- Pa-3 PtP2(100) on Fm-3m MgO(100): r²SCAN+rVV10 with HSE06 band edges valence offset (film less substrate) 0.636 eV, conduction offset (film less substrate) -4.30 eV
- orthorhombic SrCO3(100)/cubic Si(111) heterojunction: r²SCAN+rVV10 with HSE06 band edges valence offset (film less substrate) -3.91 eV, conduction offset (film less substrate) 1.38 eV
- Fm-3m SrF2(111) on Pnma Sr2Ge(100): r²SCAN+rVV10 with HSE06 band edges valence offset (film less substrate) -7.71 eV, conduction offset (film less substrate) 0.574 eV
- tetragonal InGaP2(001) [zincblende (100)]/rhombohedral LaCuO2(01-12) heterojunction: r²SCAN+rVV10 with HSE06 band edges valence offset (film less substrate) 1.43 eV, conduction offset (film less substrate) -0.608 eV
- tetragonal Cu2CdSiTe4(001)/SnSe(010) [Cmcm] heterojunction: r²SCAN+rVV10 with HSE06 band edges valence offset (film less substrate) -0.120 eV, conduction offset (film less substrate) 0.530 eV
- rhombohedral BaTiF6(11-20)/hexagonal GaS(0001) heterojunction: r²SCAN+rVV10 with HSE06 band edges valence offset (film less substrate) -4.56 eV, conduction offset (film less substrate) -0.200 eV
- monoclinic Sc2Si2O7(110)/tetragonal AgGaSe2(101) heterojunction: r²SCAN+rVV10 with HSE06 band edges valence offset (film less substrate) -2.98 eV, conduction offset (film less substrate) 2.02 eV
- cubic Si(100)/α-B6O(10-11) heterojunction: r²SCAN+rVV10 with HSE06 band edges valence offset (film less substrate) 0.574 eV, conduction offset (film less substrate) -1.11 eV
- monoclinic Sc2Si2O7(110)/tetragonal AgAlS2(101) heterojunction: r²SCAN+rVV10 with HSE06 band edges valence offset (film less substrate) -2.82 eV, conduction offset (film less substrate) 0.377 eV
- antifluorite Li2O(111)/trigonal Ge2Sb2Te5(0001) heterojunction: r²SCAN+rVV10 with HSE06 band edges valence offset (film less substrate) -0.782 eV, conduction offset (film less substrate) 5.55 eV
- cubic MgSe(100)/cubic PbSe(100) heterojunction: r²SCAN+rVV10 with HSE06 band edges valence offset (film less substrate) -1.09 eV, conduction offset (film less substrate) 1.14 eV
- orthorhombic TlF(001)/rocksaline MgMoN2(10-10) heterojunction: r²SCAN+rVV10 with HSE06 band edges valence offset (film less substrate) -3.19 eV, conduction offset (film less substrate) -0.972 eV
- P63/mmc BN(0001) on Pnma GeS(100): r²SCAN+rVV10 with HSE06 band edges valence offset (film less substrate) -1.57 eV, conduction offset (film less substrate) 2.26 eV
- orthorhombic ThS2(001)/orthorhombic Ag2GeS3(100) heterojunction: r²SCAN+rVV10 with HSE06 band edges valence offset (film less substrate) -0.0939 eV, conduction offset (film less substrate) -0.0667 eV
- cubic HfPdSn(110)/tetragonal CuGaS2(110) heterojunction: r²SCAN+rVV10 with HSE06 band edges valence offset (film less substrate) 0.923 eV, conduction offset (film less substrate) -0.680 eV
- cubic InAs(110)/cubic TiPtGe(110) heterojunction: r²SCAN+rVV10 with HSE06 band edges valence offset (film less substrate) -0.443 eV, conduction offset (film less substrate) -1.66 eV
- cubic BP(110)/cubic BaSe(100) heterojunction: r²SCAN+rVV10 with HSE06 band edges valence offset (film less substrate) 1.14 eV, conduction offset (film less substrate) 0.423 eV
- I41/amd ZrSiO4(100) on Imma Ca3GeO(110): r²SCAN+rVV10 with HSE06 band edges valence offset (film less substrate) -5.02 eV, conduction offset (film less substrate) 0.862 eV
- scheelite-type ZrGeO4(001)/cubic CaTe(100) heterojunction: r²SCAN+rVV10 with HSE06 band edges valence offset (film less substrate) -4.01 eV, conduction offset (film less substrate) -0.214 eV
- P63mc KSnAs(10-10) on F-43m ZnTe(110): r²SCAN+rVV10 with HSE06 band edges valence offset (film less substrate) 1.55 eV, conduction offset (film less substrate) 0.382 eV
- cubic GaP(110)/rhombohedral AlF3(10-14) heterojunction: r²SCAN+rVV10 with HSE06 band edges valence offset (film less substrate) 6.74 eV, conduction offset (film less substrate) -1.79 eV
- rhombohedral BiAlO3(11-20)/cubic KBr(110) heterojunction: r²SCAN+rVV10 with HSE06 band edges valence offset (film less substrate) 0.0343 eV, conduction offset (film less substrate) -1.80 eV
- Fd-3m MgAl2O4(110) on Imma NiFe2O4(100) [spinel (110)]: r²SCAN+rVV10 with HSE06 band edges valence offset (film less substrate) -1.82 eV, conduction offset (film less substrate) 2.93 eV
- I-42d CuInS2(110) on P4/nmm BiOF(001): r²SCAN+rVV10 with HSE06 band edges valence offset (film less substrate) 2.67 eV, conduction offset (film less substrate) -0.346 eV
- cubic GaSb(110)/rhombohedral TlBiS2(10-14) heterojunction: r²SCAN+rVV10 with HSE06 band edges valence offset (film less substrate) 0.758 eV, conduction offset (film less substrate) 0.976 eV
- orthorhombic Ba3P4(100)/monoclinic AlNbO4(001) heterojunction: r²SCAN+rVV10 with HSE06 band edges valence offset (film less substrate) 3.70 eV, conduction offset (film less substrate) -0.347 eV
- hexagonal AcBr3(10-10)/rhombohedral MgB9N(0001) heterojunction: r²SCAN+rVV10 with HSE06 band edges valence offset (film less substrate) -2.29 eV, conduction offset (film less substrate) 0.285 eV
- R-3m Ca2PI(10-14) on P63cm GdInO3(10-10): r²SCAN+rVV10 with HSE06 band edges (remark: 4f levels left out) valence offset (film less substrate) 2.49 eV, conduction offset (film less substrate) 1.28 eV
- R-3m NaHoS2(10-14) on P63/mmc WSe2(0001): r²SCAN+rVV10 with HSE06 band edges (remark: 4f levels left out) valence offset (film less substrate) -0.635 eV, conduction offset (film less substrate) 1.06 eV
- trigonal SnSe2(0001)/tetragonal ScVO4(101) heterojunction: r²SCAN+rVV10 with HSE06 band edges valence offset (film less substrate) 0.668 eV, conduction offset (film less substrate) -2.20 eV
- Fm-3m CdO(100) on P42/mnm SnO2(110): r²SCAN+rVV10 with HSE06 band edges valence offset (film less substrate) 0.258 eV, conduction offset (film less substrate) -1.72 eV
- I4/mmm Ba4As2O(001) on I41/a SrMoO4(001): r²SCAN+rVV10 with HSE06 band edges valence offset (film less substrate) 4.10 eV, conduction offset (film less substrate) 0.0531 eV